{"compound": "orthorhombic Ti8Ir4PtAu3Zn2", "space_group": "Amm2", "method": "r2SCAN", "calculated energy band gap [eV]": 0.0}
{"compound": "rhombohedral TiV2C2", "space_group": "R-3m", "method": "r2SCAN", "shear modulus μ [GPa]": 140, "Young's modulus [GPa]": 351}
{"compound": "La5Si4", "space_group": "P6/mmm", "method": "r2SCAN", "calculated energy band gap [eV]": 0.0}
{"compound": "cubic NaCu3O4", "space_group": "Pm-3n", "method": "r2SCAN+U+rVV10", "maximum on-site magnetic moment [Bohr magnetons]": 0.44, "magnetization [T]": 0.00, "modulus of the electron spin polarization P(E_F) [%]": 0.00, "lowest energy among non-FM spin configurations, referenced to FM [meV per magnetic atom]": -24.9}
{"compound": "hexagonal Ti2AuO", "space_group": "P63/mmc", "system": "(10-12) slab", "method": "r2SCAN", "surface formation energy [J m-2]": 1.4}
{"compound": "orthorhombic Ba2MoO5", "space_group": "Pnma", "method": "r2SCAN", "V/N [Å^3/atom]": 15}
{"compound": "monoclinic Ca2Ti3Ge4", "space_group": "P21/c", "method": "r2SCAN", "V/N [Å^3/atom]": 19}
{"compound": "tetragonal Ni3P", "method": "r2SCAN", "mass density [g/cm3]": 8.09, "E_compound − E_competing phases [meV atom⁻¹]": -16, "E_coh [eV per atom]": 4.76, "N(E_F) [per eV per atom]": 0.54, "measured": "density 7.66 g/cm³ (X-ray)"}
{"compound": "RbTaMoO6", "space_group": "Ima2", "method": "r2SCAN", "E_f [eV per atom]": -2.6}
{"compound": "rhombohedral AgCuReCl6", "space_group": "R-3", "method": "r2SCAN+rVV10", "V/N [Å^3/atom]": 22}
{"compound": "ThPtPb", "space_group": "F-43m", "method": "r2SCAN+rVV10", "shear modulus μ [GPa]": 46, "Young's modulus [GPa]": 122}
{"compound": "β-Ag2Te", "space_group": "P21/c", "method": "r2SCAN+rVV10", "mass density [g/cm3]": 8.45, "E_compound − E_competing phases [meV atom⁻¹]": -46, "E_coh [eV per atom]": 3.03, "N(E_F) [per eV per atom]": 0.01, "measured": "density 8.318 g/cm³, cohesive energy 2.82 eV per atom (heats of formation)"}
{"compound": "orthorhombic CaPoO3", "space_group": "Pnma", "method": "r2SCAN", "total magnetic moment per atom [μ_B/atom]": 0.0}
{"compound": "L12 Pt3Zn", "space_group": "Pm-3m", "system": "(111) slab", "method": "RPBE", "hydrogen adsorption energy calculated with the RPBE functional [eV]": -0.33, "sulfur adsorption energy calculated with the RPBE functional [eV]": -1.22, "RPBE adsorption energy difference E_ads(H) − E_ads(S) [eV]": 0.89}
{"compound": "triclinic EuGa3Nb12O35F", "space_group": "P1", "method": "r2SCAN", "mass density [g/cm3]": 5.43, "E_compound − E_competing phases [meV atom⁻¹]": 93, "E_coh [eV per atom]": 6.36}
{"compound": "zinc-blende AlAs", "space_group": "F-43m", "system": "(110) surface", "method": "r2SCAN", "molecular H2 adsorption energy (DFT, r2SCAN) [eV]": -0.06}